Computed values

Within LAK on r2SCAN geometries, an O atom (neighbours Ga at 1.85 Å (which has 4 O), Ga at 1.88 Å (5 O), In at 2.27 Å (4 O); 2.61 Å from the defect) at an O vacancy (charge +1; the missing O was bonded to 2 In, 1 Ga and 1 Zn; nearest metals In at 2.0 Å, Zn at 2.2 Å, Ga at 2.3 Å, In at 2.8 Å and Zn at 3.2 Å) in InGaZnO4 (amorphous) (remark: a learned potential made the glass; it may ionize in a larger cell; this form is never the stable one in HSE06) is found to have a spin-up minus spin-down s-electron count in the atomic PAW sphere of 0.008 electrons and a spin-up minus spin-down p occupancy of the atom's PAW sphere of 0.033 electrons.

A hydrogen interstitial paired with a magnesium atom occupying a silicon lattice site in α-quartz silicon dioxide (M_tot = 0 μ_B at q = +1, M_tot = 1 μ_B at q = 0, metastable state at q = +1) was studied in HSE06 (remark: it has rearranged away from the named sites; a lower electronic state was found; one vibration describes it poorly; such values missed their lab check), where its Huang–Rhys factor on the q = +1 potential energy surface, starting from the q = 0 structure equals 50, its ħω_eff, charge state q = +1, along the +1/0 configuration coordinate equals 43 meV, its Huang–Rhys factor on the q = 0 potential energy surface, starting from the q = +1 structure equals 170, its ħω_eff, charge state q = 0, along the +1/0 configuration coordinate equals 28 meV and its PL FWHM (0 K, electron capture, initial charge +1) equals 0.87 eV.

Within r2SCAN + SOC + Boltzmann transport with a constant mean free path, NiAs-type scandium monotelluride (r2SCAN-relaxed structure) (remark: the same calculation in r2SCAN missed its lab check; without dispersion, so weakly bound layers or chains may lie too far apart; so anisotropic that a polycrystal's value can lie far from the mean) is found to have a weak-field ordinary Hall coefficient at 295 K with the magnetic field along the a axis of -2.53 ×10⁻¹⁰ m³/C, an ordinary weak-field Hall coefficient at 295 K with the field along the c axis (negative for electron-like carriers) of 10.6 ×10⁻¹⁰ m³/C and an ordinary RH at 295 K (low-field limit, directional average, negative if electron-like) of 1.83 ×10⁻¹⁰ m³/C.

The etch step (*N)SiF3 + PF5(g) → *N(PF4) + SiF4(g) (PF5 breaking the last Si-N back bond; once the site has reacted with 2 HF; the site also has a dative bond) on β-Si3N4(0001) with 6.0 NH2 and 6.0 NH per nm² (1.50 nm² cell) was studied in ωB97M-V//r2SCAN+rVV10 (remark: r2SCAN+rVV10 missed its lab check on barriers; a higher saddle may lie on the way; other bonds change too; the by-product is still bonded; the reference surface relaxed to a lower form), where its energy barrier of the back reaction from the adsorbed products equals 1.36 eV.

One triplet O2 molecule in organosilicate glass (SiCOH) with CH3/Si = 1/3 (Si30C10O55H30 model) (at one cell's bottleneck, in a ring of 11 Si and 11 O atoms, centred 1.31 Å from the nearest atom of the undisturbed glass, closest contact O to H 2.35 Å, at the transition state) was studied in r2SCAN+rVV10 (remark: the glass is a bond-switching model; the search can miss sites where the gas takes an electron or reacts), where its highest harmonic vibrational wavenumber of the guest in the rigid glass equals 1640 cm^-1, its harmonic wavenumber ν̃ of the 2nd highest guest mode in a rigid glass matrix equals 190 cm^-1, its rigid-host harmonic frequency ω of guest mode 3 (in descending order of frequency) equals 170 cm^-1, its 4th highest harmonic eigenfrequency of the guest with the glass immobilised equals 140 cm^-1 and its 5th highest harmonic eigenfrequency of the guest with the glass immobilised equals 90 cm^-1.

A cadmium atom occupying an aluminum lattice site in wurtzite aluminum nitride in P63mc, No. 186 (ground-state structure at each charge state q) was studied in r2SCAN (remark: not checked against measurements), where its Ω_rel at q = 0 equals 9.8 Å³, its rate of change of formation energy with (001) in-plane biaxial tensile strain at charge 0 equals -249 meV/% and its strain derivative of the defect formation energy under uniaxial tension along [100], charge state 0 equals -89 meV/%.

O vacancy in the vicinity of the a-InGaZnO4/a-Al2O3 interface (a-InGaZnO4 side, 6.4 Å from interface 1, local coordination 2 In + 2 Zn) was studied in HISS (remark: one site in one model; shallow levels aren't counted; the defect moves or rebonds away from this site; a lower structure may be missing), where its stable charge state at the VBM of amorphous InGaZnO4 equals 2 e and its stable charge state at the CBM of amorphous InGaZnO4 equals 0.00 e.

an unsupported 8-cation-layer ZrO2 (110) slab cleaved from the monoclinic P21/c phase (double-sided H2O adsorption, 1 per side per 39 Å² cell) was studied in r2SCAN on r2SCAN+rVV10 geometries (remark: the same calculation in r2SCAN+rVV10 missed its lab check), where its surface formation energy (mean of both faces, relative to the crystal and free H2O at 0 K) equals 0.75 J/m² and its binding energy per adsorbed H2O relative to the pristine film (negative for favorable binding) equals -1.794 eV.

Within B2GP-PLYP-D3(BJ)//ωB97X-D3(BJ), the gas-phase dissociative ionization e⁻ + GaFBr2 → GaFBr + Br⁺ + 2 e⁻ (remark: not checked against measurements) is found to have a 0 K thermochemical threshold energy of 15.19 eV.

Within LAK on r2SCAN geometries, a Ga atom (bonded to 4 O at 1.83 to 1.87 Å) (the 2nd highest in coupling of 3 such) in amorphous Ga2O3 (defect-free, quenched sample 4) (remark: such values missed their lab check; a learned potential made the glass) is found to have a nuclear quadrupole coupling constant C_Q of ⁷¹Ga of 13.4 MHz.

the Ir(CH2CHCH2)2* + O* → Ir(CH2CHCH2)(CH2CHCH)* + OH* step on the (111) surface of Ir was studied in RPBE//rev-vdW-DF2 (remark: the barrier may be far too high, as the path may not begin at the reactant's lowest pose), where its ETS − EIS, with the reactants adsorbed separately as the initial state equals 1.22 eV.

Within HSE06-D3(BJ)//r2SCAN+rVV10, the reaction Ni(dmae)* + Cl* + Hdmae(g) → Ni(dmae)2* + HCl(g) (dmae = 2-dimethylaminoethoxide) at a top Ni atom (originally bonded to 5 Cl) on (10-14) surface of NiCl2 (in-plane supercell area: 1.44 nm2) (remark: not checked against measurements) is found to have a ΔE of ligand uptake of -0.19 eV.

a short-circuited WSi2(001)/Hf0.5Zr0.5O2(001)/WSi2(001) capacitor with a ferroelectric Pca2_1 film and Si-terminated electrodes (8 cation planes thick, ordered alloy, tetragonal WSi2 strained to fit the film, abrupt single-domain model, polarization counted from cubic fluorite) was studied in PBEsol on r2SCAN+rVV10 geometries (remark: not checked against measurements), where its out-of-plane electric field in the film (negative when opposite to the polarization) equals 3.2 MV/cm.

Within rev-vdW-DF2, H2 adsorbed on Si-terminated MnP-type RhSi(011) (axes b < a < c) is found to have a ΔZPE of adsorption of 0.04 eV, a q_Bader(ads) of -0.01 e, a ΔWF on adsorption, 1.58 nm² per adsorbate of 0.00 eV and a highest adsorbate normal-mode frequency (harmonic approximation) of 4259 cm^-1.

Within r2SCAN, a magnesium atom occupying a silicon lattice site in 4H-silicon carbide in P63mc, No. 186 (at the k site of Si, total magnetic moment 1 μ_B for q = -1 and 0 μ_B for q = -2) (remark: such values missed their lab check) is found to have a PL FWHM (0 K, electron capture, initial charge -1) of 0.39 eV and a spectral width of the emission at T = 0 K (h⁺ capture, initial q = -2) of 0.28 eV.

Within HSE06 ΔSCF on r2SCAN geometries, a metal with a share of the trapped electrons at interstitial H (charge -1; with two electrons trapped on metals) in a-InGaZnO (In:Ga:Zn = 1:1:4) (remark: not checked against measurements; a learned potential made the glass; without the cell's charged background, about 0.2 eV higher per unit of positive charge; most sites may ionize in a larger cell; some sites include a lasting rearrangement of the glass; most sites are probably less stable than at charge +1) is found to have an avg. ΔBE(Zn 2p) (9 Zn sites, vs. mean Zn BE of the defect-free film) of -0.20 eV, a lowest Zn 2p binding energy shift among 9 Zn sites with respect to the Zn average in the defect-free film of -0.74 eV and a ΔBE(Zn 2p) relative to the Zn mean in the defect-free film (max of 9 Zn sites) of 0.25 eV.